{"formula": "CuAu-ordered InAlAs₂", "xc": "PW91", "energy of mixing from InAs and AlAs in the F-43m structure [meV/atom]": 14.96}